{"formula": "Ge(100)-(2×1), with one OH and one H on each dimer, and every OH on the same side of the row", "case": "band of the bend of GeH bonded to three Ge (2 modes per cell) at the reacting site after the step O-H* + MoO2Cl2 → O-MoO2Cl* + HCl, 1.3 nm² cell", "xc": "r2SCAN+rVV10", "remark": "not checked against measurements; this method's intensities are noisy on Si and Ge, and weak ones by twofold or more; the product may have lower forms", "out-of-plane IR intensity per cell [km/mol]": 0.3}
{"formula": "amorphous Ga2O3 containing an O_i defect", "case": "charge -2, as an oxide ion, with O bonded to Ga at 1.86 Å, Ga at 1.94 Å, Ga at 2.03 Å", "xc": "r2SCAN", "remark": "a learned potential made the glass", "highest harmonic wavenumber of the defect with the host atoms frozen [cm-1]": 625, "QTAIM charge of that O atom [e]": -1.32}
{"formula": "amorphous Al2O3 with 7.2 F/nm²", "case": "reaction Al* + F* + HI(g) → AlI* + HF(g) at a top Al atom (originally bonded to 2 O and 2 F), 1.11 nm² cell", "xc": "rev-vdW-DF2//r2SCAN+rVV10", "remark": "not checked against measurements; one patch of a glass that a learned potential made; the surface is metastable, as it has a lower form", "reaction energy of the ligand's uptake [eV]": 0.38}
{"formula": "intermediate of the gas-phase ligand exchange Rh(acac)3 + BH3 → RhH(acac)2 + BH2OC(CH3)(CHC(CH3)(O))", "case": "singlet, with both the old and the new bonds; acac: acetylacetonate", "xc": "PW6B95-D3(BJ)//ωB97X-D3(BJ)", "remark": "not checked against measurements", "H_rel (298 K, separated reactants as zero) [kJ mol⁻¹]": -83.6}
{"formula": "heavily doped SiGe (F-43m) with 3.7% substitution of Si by Ga ([Ga] = 8.7×10²⁰ cm⁻³)", "case": "ordered alloy, periodic array of neutral dopants, at the undoped r2SCAN lattice, no spin-orbit coupling", "xc": "LAK on r2SCAN geometries", "remark": "not checked against measurements", "depth of the Fermi level below the VBM (pristine host, same hole density, compensating jellium) [eV]": 0.320}
{"formula": "GaN(0001) covered by 3/4 ML NH2 + 1/4 ML NH3 at Ga atop sites", "case": "band of the less bonded N-H stretch of hydrogen-bonded NH2 bonded to Ga (3 modes per cell), 1.0 nm² cell", "xc": "r2SCAN+rVV10", "remark": "not checked against measurements; the slab has an unscreened polarization field", "out-of-plane IR intensity per cell [km/mol]": 0.0}
{"formula": "BHCl(ads) → BH(ads) + Cl(ads) on the Mo(110) surface", "xc": "rev-vdW-DF2", "B-Cl bond length in the transition state (breaking bond) [Å]": 2.16, "modulus of the imaginary harmonic frequency of the transition structure on a rigid slab [cm-1]": 221, "Bader charge on the adsorbate in the transition state (net) [e]": -0.94, "zero-point energy correction to the forward activation energy [eV]": -0.03}
{"formula": "substrate-free ZrO2 film with a thickness of 8 cation layers, cut parallel to the (011) plane of the polar Pca21 crystal", "case": "polar axis c, with 3 H2O taken up on each face per 38 Å² cell", "xc": "r2SCAN+rVV10", "remark": "not checked against measurements", "avg. O bond length (O CN = 3, negative polar face) [Å]": 2.08, "avg. O Bader charge (bound to 3 cations, negative polar face) [e]": -1.29, "average M–OH bond length for OH attached to 1 metal center at the P− surface [Å]": 2.06, "avg. Bader partial charge of OH (bound to 1 cation, negative polar surface) [e]": -0.66, "average M–(μ_2-OH) bond length at the P− surface [Å]": 2.18, "average QTAIM charge of OH with 2 cation neighbors at the surface with negative polarization charge [e]": -0.71}